Task: estimate the r2SCAN+rVV10 result for Ge2OF4 in Cc.
Answer: lattice constant a 5.448 Å, lattice constant b 18.88 Å and lattice constant c 5.147 Å